DFT results

compound & symmetry & method & remark & compression modulus [GPa] \\
\hline
Au$_4$Ni & I4/mmm & DFT-PBEsol & - & 182 \\
NiWSb2 & P63/mmc & HSE12s & - & 149 \\
CoMoSi & P4/nmm & DFT-r2SCAN & - & 255 \\
RuNiF$_6$ & P312 & PET-OMat-S (machine-learned potential) & - & 62 \\
Fe$_3$Ir$_4$V & I4/mmm & PET-OMat-S (machine-learned potential) & not the ground state; doubtful: it relaxed to a cell whose proportions differ from the given one's by over 8% & 156 \\
TeSbCl & P3m1 & HSE06+D3 & - & 19 \\
Cu$_2$Ta$_2$C & R$\bar{3}$m & DFT-PBEsol & - & 192 \\
LuFeSi & Pnma & DFT-PBEsol & - & 141 \\